DFT results

We ran r²SCAN on orthorhombic CsScF4 in Cmcm, No. 63 and found that its mean Bader effective charge Q_B of Cs is 0.93 e, its mean Bader effective charge Q_B of Sc is 2.26 e and its mean Bader effective charge Q_B of F is -0.80 e.